Computed values

## Si(100)-(2×1) slab fully F-capped at the dimers, one F per dimer atom, etch step (*Ge)2SiF2 + F(g) → (*Ge)SiF3 + *Ge• (F• breaking the Si-Ge back bond, from the Si side; once the site has reacted with 1 F2; Ge in place of three of the site's Si neighbours), 1.18 nm² cell
rev-vdW-DF2//r2SCAN+rVV10 results
remark: r2SCAN+rVV10 missed its lab check on barriers; a barrierless path may exist; its electronic state is in doubt; semilocal DFT tends to lower or remove radicals' barriers; the path was followed in a higher electronic state; the saddle covers only a later part of the step; the saddle covers only part of the step
activation barrier in the reverse direction: 0.48 eV

## hydroxylated α-cristobalite SiO2(101) (4.9 OH/nm², single silanols), etch step (*O)TiF3 + HF(g) + H2O(g) → *OH + H2O(g) + TiF4(g) (HF breaking the last Ti-O back bond, with H2O as the proton's relay; once the site has reacted with 2 HF; Ti in place of the reacting Si atom; the site also has a dative bond to *OH), 1.63 nm² cell
RPBE//r2SCAN+rVV10 results
remark: r2SCAN+rVV10 missed its lab check on barriers; a higher saddle may lie on the way; the saddle covers only a later part of the step; the saddle covers only part of the step
activation energy of the reverse reaction starting from the adsorbed products: 1.20 eV